Within RPBE-D3(0) on r²SCAN+rVV10 geometries, one Si atom on freestanding h-BN monolayer with a 6-atom vacancy cluster (one hexagon) (remark: barely checked against measurements) is found to have a binding energy (at its deepest site, against the free atom, positive if bound) of 6.36 eV and an energy relative to an adatom on the pristine sheet (at its deepest site) of -5.70 eV.
one Se atom on free-standing monolayer 1H-MoS2 with two S vacancies, one in each face and as close as they can be was studied in rev-vdW-DF2 on r²SCAN+rVV10 geometries (remark: barely checked against measurements), where its binding energy (at its deepest site, against the free atom, positive if bound) equals 5.19 eV and its energy relative to an adatom on the pristine sheet (at its deepest site) equals -3.55 eV.
A pair of substitutional silicon atoms on the Ru sublattice of ruthenium (Ru) [P63/mmc] (d = 5.02 Å vs 5.06 Å on the ideal lattice, 1 host neighbor in common, 96-site cell) was studied in RPBE on rescaled r²SCAN geometries (remark: the same calculation in r2SCAN missed its lab check on indium's pairs in Cu and Ag; the interaction reaches far, so further shells and periodic images may matter), where its binding energy (positive if they attract) equals 0.079 eV.
a single S atom interacting with a perfect free-standing monolayer of 1H-WSe2 was studied in rev-vdW-DF2 on r²SCAN+rVV10 geometries (remark: barely checked against measurements; a lower state that displaces an atom of the sheet isn't counted), where its binding energy (at its deepest site, against the free atom, positive if bound) equals 1.79 eV.
Within r²SCAN, the Rh-F pair (Rh on Cu's site and F on Cu's site) in Cu [Fm-3m] (108-site supercell, 4.33 Å apart, on lattice sites 4.37 Å apart, sharing 1 host neighbour) (remark: this method missed its lab check on indium's pairs in Cu and Ag) is found to have a binding energy (positive if they attract) of 0.017 eV.
The F-O pair (F off-centre on a vacant Si site and O off-centre on a vacant Ni site) in nickel monosilicide (NiSi) [Pnma] (structure type: MnP, supercell size: 96 sites) was studied in RPBE on rescaled r²SCAN geometries (remark: not checked against measurements; may include binding to the vacancies beside the guests; the two sharing one site, which wasn't tried, may be lower; the interaction reaches far, so further shells and periodic images may matter), where its binding energy (of the most stable configuration found, positive if they attract) equals 0.952 eV.
The Cu-C pair (Cu on Ru's site and interstitial C) in RuAl [Pm-3m] (CsCl type structure, 108-site supercell, 3.73 Å apart, sharing 1 host neighbour, C beside 2 Al and 4 Ru) was studied in r²SCAN (remark: not checked against measurements), where its binding energy (positive if they attract) equals -0.154 eV.
The Mn-H pair (Mn on Cu's site and interstitial H) in CuAl2 [I4/mcm] (θ phase structure, 96-site supercell) was studied in PBEsol on rescaled r²SCAN geometries (remark: not checked against measurements; the functionals find different magnetic states; may not be converged with the k-mesh), where its binding energy (of the most stable configuration found, positive if they attract) equals 0.327 eV.